Crystal; Space group; Theory; Energy of formation [eV/atom]
skutterudite Sn3Ir2Se3; R-3; r2SCAN meta-GGA; -0.53
ZrBi; Cmcm; rev-vdW-DF2; -0.42
Ti3Ge; Cmcm; r2SCAN meta-GGA; -0.46
SrPb2SnTe4; R-3m; r²SCAN+rVV10; -0.80
huntite-type YGa3(BO3)4; -; r²SCANh; -2.62
ZnInAlS4; I-4; r2SCAN meta-GGA; -1.01
Hf3ZrO8; I-42m; HSE06 hybrid DFT; -3.58
InMoO3; P-1; r²SCAN+U; -1.72
Sr2Ti3O8; C2/m; r2SCAN meta-GGA; -3.40
AgCd2AlS4; I-42m; r²SCANh; -0.90
Y3MnCo8; R3m; r2SCAN meta-GGA; -0.10
AgZn5; P-62m; GGA-PBEsol; -0.05